Calculated properties

## antipolar Pbca-ZrO2 with 6.25% of the host cations replaced by barium and 3.12% of the oxygen sites left vacant to compensate, clamped to the polar phase's (111) plane at 0% biaxial strain, in its own lowest orientation, one quasi-random Zr30Ba2O62 cell
DFT (r2SCAN) results
remark: not checked against measurements
shortest edge of the pseudocubic cell: 5.050 Å
middle edge of the pseudocubic cell: 5.174 Å
longest edge of the pseudocubic cell: 5.328 Å

## antipolar Pbca-Hf0.5Zr0.5O2 with 6.25% of the host cations replaced by magnesium and 3.12% of the oxygen sites left vacant to compensate, clamped to the polar phase's (001) plane at +2% biaxial strain, in its own lowest orientation, one quasi-random Hf15Zr15Mg2O62 cell
DFT (LDA) results
remark: not checked against measurements
shortest edge of the pseudocubic cell: 4.897 Å
middle edge of the pseudocubic cell: 5.102 Å
longest edge of the pseudocubic cell: 5.270 Å

## antipolar orthorhombic (Pbca) ZrO2 with N on 3.12% of the anion sites and compensating vacancies on 1.56% of the O sites, clamped to the polar phase's (111) plane at 0% biaxial strain, in its own lowest orientation, Zr32O61N2 cell
DFT (PBEsol) results
remark: not checked against measurements
shortest edge of the pseudocubic cell: 5.033 Å
middle edge of the pseudocubic cell: 5.099 Å
longest edge of the pseudocubic cell: 5.245 Å

## Y/W co-doped tetragonal HfO2 (P42/nmc) with 12.5% Y and 6.25% W on the cation sites, stress-free, one quasi-random Hf26Y4W2O64 cell
r2SCAN+rVV10 results
remark: not checked against measurements; the tetragonal cell is distorted, and is tetragonal only on average
shortest edge of the pseudocubic cell: 5.079 Å
middle edge of the pseudocubic cell: 5.111 Å
longest edge of the pseudocubic cell: 5.192 Å

## Pca2₁ Hf0.5Zr0.5O2 with 6.25% Ba on cation sites, compensated by vacancies on 3.12% of O sites, clamped to the polar phase's (111) plane at 0% biaxial strain, in its own lowest orientation, one quasi-random Hf15Zr15Ba2O62 cell
DFT (r2SCAN) results
remark: not checked against measurements
shortest edge of the pseudocubic cell: 5.051 Å
middle edge of the pseudocubic cell: 5.137 Å
longest edge of the pseudocubic cell: 5.312 Å

## antipolar Pbca-ZrO2 with 12.5% of the host cations replaced by yttrium and 3.12% of the oxygen sites left vacant to compensate, clamped to the polar phase's (001) plane at +2% biaxial strain, in its own lowest orientation, one quasi-random Zr28Y4O62 cell
DFT (r2SCAN) results
remark: not checked against measurements
shortest edge of the pseudocubic cell: 5.025 Å
middle edge of the pseudocubic cell: 5.215 Å
longest edge of the pseudocubic cell: 5.404 Å

## antipolar Pbca-HfO2 with 12.5% of the host cations replaced by gadolinium and 3.12% of the oxygen sites left vacant to compensate, clamped to the polar phase's (111) plane at 0% biaxial strain, in its own lowest orientation, one quasi-random Hf28Gd4O62 cell
DFT (LDA) results
remark: not checked against measurements
shortest edge of the pseudocubic cell: 5.010 Å
middle edge of the pseudocubic cell: 5.076 Å
longest edge of the pseudocubic cell: 5.182 Å

## orthorhombic antipolar ZrO2 (space group No. 61, Pbca) containing cerium on 12.5% of its cation sites, clamped to the polar phase's (111) plane at +2% biaxial strain, in its own lowest orientation, one quasi-random Zr28Ce4O64 cell
DFT (PBEsol) results
remark: not checked against measurements
shortest edge of the pseudocubic cell: 5.135 Å
middle edge of the pseudocubic cell: 5.163 Å
longest edge of the pseudocubic cell: 5.323 Å

## non-polar orthorhombic (Pbcn) HfO2, clamped to the polar phase's (101) plane at +3% biaxial strain, in its own lowest orientation
r2SCAN+rVV10 results
remark: not checked against measurements
shortest edge of the pseudocubic cell: 4.921 Å
middle edge of the pseudocubic cell: 5.169 Å
longest edge of the pseudocubic cell: 5.683 Å

## Mg/Nb co-doped tetragonal HfO2 (P42/nmc) with 3.12% Mg and 6.25% Nb on the cation sites, stress-free, one quasi-random Hf29Nb2MgO64 cell
hybrid DFT (HSE06) results
remark: not checked against measurements; the tetragonal cell is distorted, and is tetragonal only on average
shortest edge of the pseudocubic cell: 5.066 Å
middle edge of the pseudocubic cell: 5.092 Å
longest edge of the pseudocubic cell: 5.234 Å

## antipolar Pbca-Hf0.5Zr0.5O2 with 12.5% of the host cations replaced by lanthanum and 3.12% of the oxygen sites left vacant to compensate, clamped to the polar phase's (001) plane at 0% biaxial strain, in its own lowest orientation, one quasi-random Hf14Zr14La4O62 cell
DFT (PBEsol) results
remark: not checked against measurements
shortest edge of the pseudocubic cell: 5.106 Å
middle edge of the pseudocubic cell: 5.141 Å
longest edge of the pseudocubic cell: 5.279 Å

## Ce-substituted Pca2₁ Hf0.5Zr0.5O2, 12.5% of cation sites, clamped to the polar phase's (001) plane at 0% biaxial strain, in its own lowest orientation, one quasi-random Hf14Zr14Ce4O64 cell
DFT (PBEsol) results
remark: not checked against measurements
shortest edge of the pseudocubic cell: 5.087 Å
middle edge of the pseudocubic cell: 5.116 Å
longest edge of the pseudocubic cell: 5.277 Å